Calculated properties

HSE06 + Boltzmann transport with a constant mean free path predicts that A15 SnMo₃ in Pm-3n (at the r2SCAN equilibrium geometry) (remark: not checked against measurements) has a transverse orbital magnetoresistance Δρ/ρ (averaged over three axes, with field times mean free path at 100 T nm) of 1.3 %, a transverse orbital magnetoresistance Δρ/ρ (averaged over three axes, with field times mean free path at 1000 T nm) of 29 %, a longitudinal orbital magnetoresistance Δρ/ρ (averaged over three axes, with field times mean free path at 100 T nm) of 0.24 % and a longitudinal orbital magnetoresistance Δρ/ρ (averaged over three axes, with field times mean free path at 1000 T nm) of 3.2 %.
HSE06 + Boltzmann transport with a constant mean free path gives V2AlC MAX phase in P63/mmc (r2SCAN structure) (remark: not checked against measurements) a transverse orbital magnetoresistance Δρ/ρ (averaged over three axes, with field times mean free path at 100 T nm) of 0.76 %, a transverse orbital magnetoresistance Δρ/ρ (averaged over three axes, with field times mean free path at 1000 T nm) of 25 %, a longitudinal orbital magnetoresistance Δρ/ρ (averaged over three axes, with field times mean free path at 100 T nm) of 0.35 % and a longitudinal orbital magnetoresistance Δρ/ρ (averaged over three axes, with field times mean free path at 1000 T nm) of 10 %.
r2SCAN + Boltzmann transport with a constant mean free path gives C15 Ni₂Y (at the r2SCAN equilibrium geometry) (remark: not checked against measurements) a transverse orbital magnetoresistance Δρ/ρ (averaged over three axes, with field times mean free path at 100 T nm) of 3.4 %, a transverse orbital magnetoresistance Δρ/ρ (averaged over three axes, with field times mean free path at 1000 T nm) of 64 %, a longitudinal orbital magnetoresistance Δρ/ρ (averaged over three axes, with field times mean free path at 100 T nm) of 0.90 % and a longitudinal orbital magnetoresistance Δρ/ρ (averaged over three axes, with field times mean free path at 1000 T nm) of 12 %.
HSE06 + Boltzmann transport with a constant mean free path predicts that RuSn2 in I4/mcm (r2SCAN structure) (remark: not checked against measurements) has a transverse orbital magnetoresistance Δρ/ρ (averaged over three axes, with field times mean free path at 100 T nm) of 2.1 %, a transverse orbital magnetoresistance Δρ/ρ (averaged over three axes, with field times mean free path at 1000 T nm) of 44 %, a longitudinal orbital magnetoresistance Δρ/ρ (averaged over three axes, with field times mean free path at 100 T nm) of 1.9 % and a longitudinal orbital magnetoresistance Δρ/ρ (averaged over three axes, with field times mean free path at 1000 T nm) of 27 %.
PBEsol + Boltzmann transport with a constant mean free path predicts that Al₂Au₃Sr in Pnma (relaxed using the r2SCAN functional, b the shortest axis and a the longest) (remark: not checked against measurements) has a transverse orbital magnetoresistance Δρ/ρ (averaged over three axes, with field times mean free path at 100 T nm) of 6.1 %, a transverse orbital magnetoresistance Δρ/ρ (averaged over three axes, with field times mean free path at 1000 T nm) of 110 %, a longitudinal orbital magnetoresistance Δρ/ρ (averaged over three axes, with field times mean free path at 100 T nm) of 3.1 % and a longitudinal orbital magnetoresistance Δρ/ρ (averaged over three axes, with field times mean free path at 1000 T nm) of 46 %.
r2SCAN with spin–orbit coupling + Boltzmann transport with a constant mean free path predicts that RuTiGe in Ima2 (after r2SCAN structural relaxation, unit cell with c < a < b) (remark: not checked against measurements) has a transverse orbital magnetoresistance Δρ/ρ (averaged over three axes, with field times mean free path at 100 T nm) of 1.6 %, a transverse orbital magnetoresistance Δρ/ρ (averaged over three axes, with field times mean free path at 1000 T nm) of 41 %, a longitudinal orbital magnetoresistance Δρ/ρ (averaged over three axes, with field times mean free path at 100 T nm) of 0.55 % and a longitudinal orbital magnetoresistance Δρ/ρ (averaged over three axes, with field times mean free path at 1000 T nm) of 9.8 %.
HSE06 + Boltzmann transport with a constant mean free path gives Heusler InPd₂Lu (at the r2SCAN equilibrium geometry) (remark: not checked against measurements) a transverse orbital magnetoresistance Δρ/ρ (averaged over three axes, with field times mean free path at 100 T nm) of 1.1 %, a transverse orbital magnetoresistance Δρ/ρ (averaged over three axes, with field times mean free path at 1000 T nm) of 30 %, a longitudinal orbital magnetoresistance Δρ/ρ (averaged over three axes, with field times mean free path at 100 T nm) of 0.37 % and a longitudinal orbital magnetoresistance Δρ/ρ (averaged over three axes, with field times mean free path at 1000 T nm) of 10 %.
LAK + Boltzmann transport with a constant mean free path predicts that Sn₃Zr₅C in P6₃/mcm (at the r2SCAN equilibrium geometry) (remark: not checked against measurements) has a transverse orbital magnetoresistance Δρ/ρ (averaged over three axes, with field times mean free path at 100 T nm) of 2.6 %, a transverse orbital magnetoresistance Δρ/ρ (averaged over three axes, with field times mean free path at 1000 T nm) of 56 %, a longitudinal orbital magnetoresistance Δρ/ρ (averaged over three axes, with field times mean free path at 100 T nm) of 1.3 % and a longitudinal orbital magnetoresistance Δρ/ρ (averaged over three axes, with field times mean free path at 1000 T nm) of 17 %.